Computed values

Task: estimate the DFT-LDA result for InGaTe3 (Cmc21, No. 36) (remark: without LO-TO splitting).
Answer: highest optical phonon frequency at Γ 231 cm⁻¹

Q: What does PET-OMat-S (machine-learned potential) give for ordered AlP0.5Sb0.5 (C2/m, No. 12) (using the Ga2PSb cell parameters)?
A: The softest optical mode frequency at q = 0 (negative if unstable) is 83.87 cm⁻¹.

Task: estimate the DD-PBE0 result for Fr2PdH6 (Fm-3m, No. 225) (P = 3 GPa).
Answer: calculated VBM–CBM gap 5.44 eV

Task: estimate the PBEsol+D3 result for PNO2F6 (Cmmm, No. 65) (P = 0.5 GPa) (remark: doubtful: it relaxed to a cell whose proportions differ from the given one's by over 8%; without LO-TO splitting).
Answer: highest optical phonon frequency at Γ 2367 cm⁻¹

Q: What does PET-OMAD-S+D3(BJ) (machine-learned potential) give for BiSbSeTe2 (P2/m) (+1.5% uniaxial strain along [010])?
A: The E_strain is 0.715 meV atom⁻¹ and the uniaxial stress (+ tensile, − compressive) is 0.507 GPa.

Q: What does DFT (PBEsol) give for KTl2TaO4 (Cm, No. 8)?
A: The softest optical mode frequency at q = 0 (negative if unstable) is 22.46 cm⁻¹, the relative permittivity εr (electronic contribution, averaged over directions) is 4.181 and the directionally averaged long-wavelength refractive index is 2.045.

Task: estimate the DFT (r2SCAN) result for SrTiF6 (R-3m) (-2.25% biaxial strain in the (0001) plane) (remark: without LO-TO splitting).
Answer: highest optical phonon frequency at Γ 649 cm⁻¹

Q: What does optB88-vdW give for Li2CaMgCl6 (R3, No. 146)?
A: The orientationally averaged effective hole mass (harmonic average) is 1.271 m_e.

Q: What does r2SCAN+D3(BJ) give for ordered W0.25Mo0.75S2 (P-6m2, No. 187)?
A: The cell parameter a is 3.168 Å, the unit-cell edge length c is 24.73 Å, the density ρ is 5.625 g/cm3 and the average distance from each atom to its closest neighbor is 2.401 Å.

Q: What does DFT (PBEsol) give for MoNb3C2N2 (P4/mmm, No. 123)?
A: The formation energy from the elements is -0.72 eV per atom.

Q: What does PET-MAD-S 1.6+D3(BJ) (machine-learned potential) give for Li2LaBiSe2S2 (P2/m, No. 10)?
A: The bulk modulus is 47 GPa.

Task: estimate the hybrid DFT (HSE06) result for Ni4Au (R-3m, No. 166) (P = 2 GPa) (remark: doubtful: the cell isn't fully relaxed).
Answer: net spin moment 0.74 μB/atom

Task: estimate the PBEsol+SOC result for CdPb2SeTe2 (I-4m2, No. 119).
Answer: formation energy from the elements -0.18 eV per atom

Q: What does DFT (PBEsol) give for Pb2SnS2Te (P-3m1, No. 164) (P = 6 GPa)?
A: The softest optical mode frequency at q = 0 (negative if unstable) is 61.68 cm⁻¹.

Q: What does DFT (r2SCAN) give for strontium zinc oxide (SrZnO2) (Pnma, No. 62)?
A: The softest optical mode frequency at q = 0 (negative if unstable) is 42.14 cm⁻¹, the relative permittivity εr (electronic contribution, averaged over directions) is 3.879 and the directionally averaged long-wavelength refractive index is 1.970.

Q: What does DFT (r2SCAN) give for MgBePN3 (Cm, No. 8)?
A: The orientationally averaged effective hole mass (harmonic average) is 1.225 m_e, the Hill shear modulus is 93.26 GPa, the VRH-averaged elastic modulus E is 238.6 GPa, the highest zone-center phonon frequency of the computed cell is 1087 cm⁻¹, the mixing energy relative to Mg2PN3 and Be2PN3 in the Cmc21 structure is 115.9 meV atom⁻¹ and the ν_VRH is 0.279.

Task: estimate the HSE06+D3 result for CaMgVI6 (P312) (-1% biaxial strain in the (0001) plane).
Answer: calculated VBM–CBM gap 3.98 eV

Q: What does DFT (r2SCAN) give for Ba2H3Br (P-3m1, No. 164) (+4.5% [11-20]/[1-100] shear strain) (remark: without LO-TO splitting)?
A: The highest optical phonon frequency at Γ is 917 cm⁻¹.

Q: What does MACE-MPA-0 (machine-learned potential) give for AgGaSe2O8 (C2/m, No. 12)?
A: The cell volume per atom is 15.1 Å3/atom.

Task: estimate the GFN1-xTB (tight binding) result for ordered Ga0.5Al0.5As0.75Sb0.25 (Fmm2, No. 42).
Answer: softest optical mode frequency at q = 0 (negative if unstable) 40.75 cm⁻¹

Q: What does DFT-LDA give for ordered GeS0.2Se0.6Te0.2 (R3m, No. 160) (biaxially strained by +0.5% in the (0001) plane) (remark: doubtful: it relaxed to a cell whose proportions differ from the given one's by over 8%)?
A: The cell volume per atom is 22.3 Å3/atom.

Q: What does hybrid DFT (HSE06) give for KSr3Zn2 (P4mm)?
A: The calculated VBM–CBM gap is 0.00 eV.

Q: What does PET-OMat-S (machine-learned potential) give for Zr3CoNi2Zn3 (P-62m, No. 189)?
A: The bulk modulus is 127 GPa.

Task: estimate the BLYP result for MgLaNi2As2 (P-3m1, No. 164).
Answer: cell volume per atom 19.0 Å3/atom